Calculated properties

| Crystal | Space group | Case | Functional | Enthalpy of formation [eV atom⁻¹] |
|---|---|---|---|---|
| NaSr₂Hf₄Zn₁₂ | R3m | - | r2SCAN+rVV10 | -0.2 |
| BaAgC₈ | P6mm | - | r2SCAN+rVV10 | -0.1 |
| TlYCl₆ | P2₁/c | - | r2SCAN+rVV10 | -1.8 |
| CsKCu₂TeS | Pmmn | - | r²SCAN | -0.8 |
| HfMoC₂ | R3̄m | - | r²SCAN | -0.5 |
| BaZr₂CAs₂ | P4/mmm | - | r²SCAN | -1.0 |
| TaOsIr₂ | P4/mmm | - | r²SCAN | -0.6 |
| Mg₅Zn₃O₈ | P4/mmm | - | r²SCAN | -2.4 |
| BaSn₃O₄ | P6̄2c | - | r²SCAN | -1.9 |
| Rb₂K₄SeS₂ | P3̄m1 | - | HSE06 | -1.1 |
| Mg₇Ni₃O₁₀ | Fdd2 | - | r²SCAN | -2.4 |
| KSnP | R3m | - | HSE06+D3 | -0.4 |
| Li₂CaMo₆Se₈ | P1̄ | - | r²SCAN | -0.9 |
| MgZn2-type PrOs₂ | - | - | r2SCAN+rVV10 | -0.1 |
| InB₃P₄ | I4̄2m | - | r²SCAN | -0.1 |
| BaZnSi | P4/nmm | - | r²SCAN | -0.4 |
| SrTeI6 | R-3 | - | r²SCAN | -0.8 |
| delafossite CuInO2 | R-3m | - | r²SCAN | -1.3 |
| SrPdF₆ | R3̄ | - | r2SCAN+rVV10 | -2.6 |
| Sc2ZrTlP2Se2 | R-3m | - | r²SCAN | -1.5 |
| Sn₅Sb₂Te₈ | I4/mmm | - | r²SCAN | -0.2 |
| InSiO₂(AsO₄) | C2 | - | r²SCAN | -2.0 |
| Ti₃W₃C₂N₄ | P6₃/mmc | - | r²SCAN | -1.1 |
| CuGeSiO₅ | Pnma | - | r2SCAN+U+rVV10 | -2.0 |
| Lu₃Au₃Sb₄ | P6₃mc | - | r²SCAN | -0.7 |
| CdP₂O₆N₂H₆ | P3̄ | - | r2SCAN+D4 | -1.4 |
| AgNb₂O₆ | Immm | - | r²SCAN | -2.2 |
| Cu₄NiPt₄IrTe₁₁I₄ | C2/m | - | r2SCAN+rVV10 | -0.3 |
| Tl₂WO₆ | Pbcn | - | HSE06 | -1.2 |
| InGa3N4 | Cm | - | HSE06 | -0.3 |
| Cu₂GeSeS₂ | Imm2 | - | HSE06 | -0.4 |
| HfTi₂O₆ | Pm | nonmagnetic calculation | r²SCAN | -3.5 |